Computed values

crystal	case	theory	remark	O 1s core-level shift (CLS) from the mean O binding energy in the pristine film [eV]
reduced-density amorphous InGaZnO4 (ρ = 5.53 g cm⁻³)	O atom (neighbours Ga at 1.76 Å (which has 4 O), Ga at 1.79 Å (4 O)), no defects, quench #5	HSE06 ΔSCF on r²SCAN geometries	not checked against measurements; a learned potential made the glass	-0.69